## S/Ru(0001) with 15.9 S atoms nm⁻² adsorbed on the originally clean surface, removal of one surface atom as Ru(g), 0.76 nm² cell
RPBE//r2SCAN+rVV10 results
remark: not checked against measurements; a rebuilt layer, which a real surface needn't reach; an upper bound
minimum removal energy over the sites sampled, any ligands coming from the surface: 6.24 eV

## bare (110) face of molybdenum, triethylaluminium adsorbed on a full inhibitor layer of aniline (bound by aniline → C6H6N* + ½ H2; 2.6 per nm²), 1.54 nm² cell
transition-state theory on optB88-vdW//r2SCAN+rVV10 results
remark: not checked against measurements; with estimated vibrations
activation energy of non-dissociative desorption at 250 °C (Arrhenius): 1.20 eV
log10(k_des/s⁻¹) for molecular desorption at 150 °C: 5.5
log10(k_des/s⁻¹) for molecular desorption at 250 °C: 8.3
log10(k_des/s⁻¹) for molecular desorption at 350 °C: 10.2

## Si (silicon) (Fd-3m), brittle cleavage parallel to the (211) crystallographic plane, a cut that shares one atomic plane's atoms between the two sides
HSE06 on r2SCAN geometries results
remark: not checked against measurements; may depend on the slab's thickness; the slab may have begun to change phase, so it may depend on the thickness
relaxed work of separation W_sep in the 1×1 surface cell (both surfaces combined): 3.38 J m-2

## a-SiCN:H with 39 at.% H (modeled as Si36N22C28H54), one CH4 molecule, at one cell's bottleneck, centred 1.97 Å from the nearest atom of the undisturbed glass, closest contact H to H 1.91 Å, at the transition state
r2SCAN+rVV10 results
remark: the glass is a bond-switching model; one of the path's saddles is unconfirmed, so the barrier may be too low
rigid-host harmonic frequency ω of guest mode 13 (in descending order of frequency): 250 cm^-1
rigid-host harmonic frequency ω of guest mode 14 (in descending order of frequency): 220 cm^-1